DFT results

## a-InGaZnO (In:Ga:Zn = 2:1:1), O atom (bonded to 4 In; 3.21 Å from the defect) at interstitial H (charge -1; as H on metal; nearest metals Ga at 1.5 Å, In at 2.3 Å, In at 2.9 Å, In at 3.1 Å and In at 3.3 Å)
r²SCAN results
remark: such values missed their lab check; a learned potential made the glass; usually not the lowest form at this charge; includes a lasting rearrangement of the glass
quadrupole coupling C_Q of ¹⁷O: 2.88 MHz
field-gradient asymmetry η: 0.89

## a-InGaZnO (In:Ga:Zn = 5:1:3), O atom (bonded to 3 In and 1 Zn; 3.64 Å from the defect) at interstitial H (charge -1; as a hydroxyl; nearest metals Zn at 2.4 Å, In at 2.5 Å, In at 2.6 Å, In at 2.9 Å and In at 3.1 Å)
LAK on r²SCAN geometries results
remark: such values missed their lab check; a learned potential made the glass; it may ionize in a larger cell; metals trap two of the electrons, and in HSE06 such forms are almost never as stable as charge +1; includes a lasting rearrangement of the glass; the sign means little, as η is near 1
quadrupole coupling C_Q of ¹⁷O: -1.97 MHz

## amorphous InGaZnO4 of low density (5.24 g/cm³), O atom (bonded to 2 In and 1 Ga; 3.68 Å from the defect) at an O vacancy (charge +2; the missing O was bonded to 3 In and 1 Zn; nearest metals In at 2.4 Å, In at 2.6 Å, Zn at 2.8 Å, In at 3.2 Å and Zn at 3.3 Å)
r²SCAN results
remark: such values missed their lab check; a learned potential made the glass; includes a lasting rearrangement of the glass
quadrupole coupling C_Q of ¹⁷O: 5.11 MHz
field-gradient asymmetry η: 0.27

## a-InGaZnO (In:Ga:Zn = 2:1:3), O atom (bonded to 2 In and 2 Zn; 3.65 Å from the defect) at an O vacancy (charge +2; the missing O was bonded to 1 In, 1 Ga and 2 Zn; nearest metals Zn at 2.1 Å, Zn at 2.1 Å, In at 2.4 Å, Ga at 2.6 Å and In at 3.0 Å)
HSE06 on r²SCAN geometries results
remark: such values missed their lab check; a learned potential made the glass
quadrupole coupling C_Q of ¹⁷O: -3.56 MHz

## amorphous In-Ga-Zn oxide (In:Ga:Zn = 3:1:2), O atom (bonded to 1 In, 2 Ga and 2 Zn; to 1 In, 2 Ga and 1 Zn without the defect; 3.44 Å from the defect) at an O vacancy holding one H (charge -1; as H on metal; the missing O was bonded to 3 In and 1 Zn; nearest metals In at 1.7 Å, In at 2.1 Å, In at 2.5 Å, In at 2.7 Å and Zn at 3.7 Å)
HSE06 on r²SCAN geometries results
remark: such values missed their lab check; a learned potential made the glass; it may ionize in a larger cell; metals trap two of the electrons, and in HSE06 such forms are almost never as stable as charge +1
quadrupole coupling C_Q of ¹⁷O: 3.35 MHz

## a-InGaZnO (In:Ga:Zn = 4:1:1), O atom (bonded to 2 In, 1 Ga and 1 Zn; 2.96 Å from the defect) at an O vacancy holding one H (charge +1; as H on metal; the missing O was bonded to 1 In and 2 Ga; nearest metals Ga at 1.8 Å, In at 2.3 Å, Ga at 2.7 Å, In at 3.6 Å and In at 3.6 Å)
LAK on r²SCAN geometries results
remark: such values missed their lab check; a learned potential made the glass; the sign means little, as η is near 1
quadrupole coupling C_Q of ¹⁷O: -2.16 MHz

## amorphous Ga-Zn oxide (Ga:Zn = 1:5), O atom (bonded to 1 Ga and 3 Zn at 1.81 to 2.06 Å), defect-free, quenched sample 1
HSE06 on r²SCAN geometries results
remark: such values missed their lab check; a learned potential made the glass
quadrupole coupling C_Q of ¹⁷O: 4.00 MHz

## a-InGaZnO (In:Ga:Zn = 1:3:2), O atom (neighbours Ga at 1.91 Å (which has 4 O), In at 2.14 Å (5 O), In at 2.14 Å (5 O), Zn at 2.43 Å (4 O); 2.69 Å from the defect) at an O vacancy holding one H (charge -1; as H on metal; the missing O was bonded to 1 In and 2 Ga; nearest metals Ga at 1.5 Å, Ga at 1.7 Å, In at 2.7 Å, Zn at 3.1 Å and In at 3.5 Å)
LAK on r²SCAN geometries results
remark: such values missed their lab check; a learned potential made the glass; metals trap two of the electrons, and in HSE06 such forms are almost never as stable as charge +1
quadrupole coupling C_Q of ¹⁷O: 2.07 MHz
field-gradient asymmetry η: 0.17

## amorphous indium zinc oxide with an atomic In:Zn ratio of 1:1, O atom (bonded to 2 In and 2 Zn at 2.03 to 2.34 Å), pristine, quenched model 2
LAK on r²SCAN geometries results
remark: such values missed their lab check; a learned potential made the glass
quadrupole coupling C_Q of ¹⁷O: 3.97 MHz

## a-InGaZnO (In:Ga:Zn = 1:1:4), O atom (bonded to 1 Ga and 3 Zn; 3.97 Å from the defect) at interstitial H (charge -1; as H on metal; nearest metals In at 1.8 Å, Ga at 2.4 Å, Zn at 2.6 Å, Zn at 2.7 Å and Ga at 3.3 Å)
LAK on r²SCAN geometries results
remark: such values missed their lab check; a learned potential made the glass; usually not the lowest form at this charge
quadrupole coupling C_Q of ¹⁷O: -2.26 MHz

## amorphous gallium zinc oxide with an atomic Ga:Zn ratio of 2:1, O atom (bonded to 1 Ga and 2 Zn; 3.77 Å from the defect) at interstitial H (charge +1; as a hydroxyl; nearest metals Ga at 2.4 Å, Ga at 2.5 Å, Zn at 2.8 Å, Zn at 2.9 Å and Zn at 3.3 Å)
HSE06 on r²SCAN geometries results
remark: such values missed their lab check; a learned potential made the glass; includes a lasting rearrangement of the glass
quadrupole coupling C_Q of ¹⁷O: 4.13 MHz

## amorphous In-Ga-Zn oxide (In:Ga:Zn = 10:1:1), O atom (bonded to 2 In and 2 Ga; to 1 In and 2 Ga without the defect; 3.89 Å from the defect) at interstitial H (charge -1; as a hydroxyl; nearest metals In at 2.6 Å, Ga at 2.6 Å, Ga at 2.8 Å, In at 2.8 Å and In at 3.1 Å)
LAK on r²SCAN geometries results
remark: such values missed their lab check; a learned potential made the glass; it may ionize in a larger cell; metals trap two of the electrons, and in HSE06 such forms are almost never as stable as charge +1; includes a lasting rearrangement of the glass
quadrupole coupling C_Q of ¹⁷O: 2.93 MHz

## amorphous In-Ga-Zn oxide (In:Ga:Zn = 2:2:1), O atom (bonded to 1 In, 1 Ga and 1 Zn; 3.01 Å from the defect) at interstitial H (charge -1; as H on metal; nearest metals Ga at 1.6 Å, In at 2.7 Å, Zn at 2.8 Å, In at 3.1 Å and Ga at 3.5 Å)
LAK on r²SCAN geometries results
remark: such values missed their lab check; a learned potential made the glass; usually not the lowest form at this charge; includes a lasting rearrangement of the glass
quadrupole coupling C_Q of ¹⁷O: 4.74 MHz

## a-InGaZnO (In:Ga:Zn = 1:2:1), O atom (bonded to 2 Ga and 1 Zn; 2.57 Å from the defect) at an O vacancy (charge +2; the missing O was bonded to 2 Ga and 1 Zn; nearest metals Zn at 2.2 Å, Ga at 2.3 Å, Ga at 2.6 Å, Zn at 3.3 Å and Zn at 3.5 Å)
LAK on r²SCAN geometries results
remark: such values missed their lab check; a learned potential made the glass
quadrupole coupling C_Q of ¹⁷O: 5.66 MHz

## amorphous In-Ga oxide (In:Ga = 1:2), O atom (bonded to 3 Ga at 1.87 to 1.99 Å), defect-free, quenched sample 2
HSE06 on r²SCAN geometries results
remark: such values missed their lab check; a learned potential made the glass
quadrupole coupling C_Q of ¹⁷O: 3.70 MHz

## amorphous indium zinc oxide with an atomic In:Zn ratio of 2:1, O atom (bonded to 3 In and 1 Zn at 1.95 to 2.55 Å), pristine, quenched model 2
LAK on r²SCAN geometries results
remark: such values missed their lab check; a learned potential made the glass
quadrupole coupling C_Q of ¹⁷O: 2.38 MHz